Computed values

- Ca2Mg5Y (space group #139), (1 0 0) surface, 5.3-Å-thick slab: r²SCAN+D3(BJ)-ATM N(E) within ~0.2 eV of EF 0.932 states/eV per atom
- CdZnTe2 (space group #1), Al_Zn defect (site 1 of 3), on 1 of 6 sublattice sites: r2SCAN computed widest band gap in the vicinity of the Fermi level 1.289 eV, computed highest occupied to lowest unoccupied eigenvalue gap 0.000 eV
- CdAl4As4Se (space group #160), (11-20) surface, 4.0-Å-thick slab: HSE06 γ_surf 0.54 J/m^2
- Ga2Al4As3Sb3 (space group P3m1), neutral Ga-on-As antisite (next to 1 Al and 3 Ga), 48-atom cell: PBEsol (remark: doubtful: the moment doesn't fit the electron count, so bands are partly filled on this k-mesh) total magnetic moment per cell 1.556 Bohr magnetons, maximum site-projected spin moment 0.222 Bohr magnetons
- PbZrF6 (lead hexafluorozirconate) (space group #67), (1 1 0) surface, 15.6-Å-thick slab: vdW-DF-C09 IP 8.40 eV
- Si3C (space group #63), V_Si[0] defect (next to 2 C), 32-atom supercell, C-rich conditions: r2SCAN ΔEf 3.74 eV
- Ca2PdH4 (space group #139), (1 0 0) surface, 3.5-Å-thick slab: MGGAC IP 4.39 eV
- Hg3Zn5S5Se3 (space group P3m1), Br substituting for Se (next to 4 Hg), 1 in 9: BEEF-vdW (remark: doubtful: the moment doesn't fit the electron count, so bands are partly filled on this k-mesh) total magnetic moment per cell 0.552 Bohr magnetons, maximum site-projected spin moment 0.026 Bohr magnetons
- VMo7 (space group #123), Cr_Mo defect (site 2 of 4), on 1 of 28 sublattice sites: r2SCAN ΔE_sub 0.58 eV
- WZn6 (space group #225), Zn_W[0] defect, 28-atom host supercell: r2SCAN (remark: doubtful) N(E) within ~0.4 eV of EF 0.371 states/eV per atom
- TaPt9Cu2 (space group #123): HSE06 N(E) within ~0.4 eV of EF 0.640 states/eV per atom
- Y2NiSi2 (space group #12), (0 1 0) surface, 8.3-Å-thick slab: LDA (remark: doubtful: it includes the strain energy of another functional's geometry) γ_surf 1.99 J/m^2
- Zr6FeSb2 (space group #157), Ta_Zr defect (14-fold site), on 1 of 18 sublattice sites: r²SCAN+SOC (remark: doubtful: it includes the strain energy of another functional's geometry) ΔE_sub 0.41 eV
- TaMoCuAl8 (space group #8), V_Al[0] defect (next to 8 Al, 2 Cu and 2 Ta), 33-atom supercell, elemental reference states: PBEsol ΔEf 1.64 eV
- MgZrPdZn (space group #216): vdW-DF-cx (remark: doubtful: it includes the strain energy of another functional's geometry) formation energy per atom -0.49 eV per atom
- rock salt yttrium nitride, Re_Y defect, on 1 of 16 sublattice sites: r2SCAN (remark: doubtful: the cell's symmetry or starting geometry may have kept it from a lower structure) computed highest occupied to lowest unoccupied eigenvalue gap 0.000 eV